Computed values

At the r2SCAN meta-GGA level, Ni4BaSi4 [I4/m] shows a bulk modulus B_0 of 117 GPa. At the r2SCAN meta-GGA level, Sn2Al3RuSc3 [P-62m] shows a bulk modulus B_0 of 90 GPa. At the r2SCAN meta-GGA level, GaCo2Y6 [Immm] shows a bulk modulus B_0 of 53 GPa. At the r2SCAN meta-GGA level, Zr5Zn4Al [P4/mmm] shows a bulk modulus B_0 of 113 GPa. According to r2SCAN meta-GGA, EuAu2Ge2 [I4/mmm] has a bulk modulus B_0 of 84 GPa. According to r2SCAN meta-GGA, InTi2Zr [P4/mmm] has a bulk modulus B_0 of 97 GPa. According to r2SCAN meta-GGA, RhRu5Ta4 [C2/m] has a bulk modulus B_0 of 276 GPa. According to r2SCAN meta-GGA, Zn3Ni2Sc2 [C2/m] has a bulk modulus B_0 of 111 GPa.